Simulation summary

Q: What does r2SCAN give for TiTa2GeC2 (P63/mmc)?
A: The magnetic moment is 0.00 μB per atom.

Task: estimate the r2SCAN result for YHf2Ga9 (P4/mmm).
Answer: magnetic moment 0.00 μB per atom

Q: What does r2SCAN give for TaNbN2 (P-6m2)?
A: The magnetic moment is 0.00 μB per atom.

Q: What does r2SCAN give for TiTaC (Pnma)?
A: The magnetic moment is 0.00 μB per atom.

Task: estimate the PBEsol result for LaErIr2 (P4/mmm) (remark: 4f moments left out).
Answer: magnetic moment 0.00 μB per atom

Task: estimate the r2SCAN result for Tc4N (P2/m).
Answer: magnetic moment 0.00 μB per atom

Q: What does r2SCAN give for CsRb2LuNb2O8 (P-3m1)?
A: The magnetic moment is 0.00 μB per atom.

Q: What does r2SCAN give for Mo2Ni3P (P4332) (remark: the magnetic order is undecided)?
A: The magnetic moment is 0.00 μB per atom.

Q: What does r2SCAN+rVV10 give for Nb3SiTe6 (Pnma) (remark: the magnetic order is undecided)?
A: The magnetic moment is 0.04 μB per atom.

Task: estimate the r2SCAN+rVV10 result for MgAl2Te4 (Fd-3m).
Answer: magnetic moment 0.00 μB per atom

Task: estimate the r2SCAN result for Ca2TbMgMn3As3O3 (P4/nmm) (remark: 4f moments left out).
Answer: magnetic moment 0.00 μB per atom

Q: What does r2SCAN give for Ni3Al (Fm-3m)?
A: The magnetic moment is 0.00 μB per atom.
In experiments on Ni3Al (L12, Pm-3m), the saturation moment per atom is 0.0575 μB.

Q: What does r2SCAN give for YHf8Ga3 (P4/mmm)?
A: The magnetic moment is 0.00 μB per atom.

Task: estimate the r2SCAN result for C14 WBe2 (P63/mmc).
Answer: magnetic moment 0.00 μB per atom

Q: What does r2SCAN give for SrBeSi2N4 (P-62c)?
A: The magnetic moment is 0.00 μB per atom.

Q: What does r2SCAN give for V2Re2C (P-3m1)?
A: The magnetic moment is 0.00 μB per atom.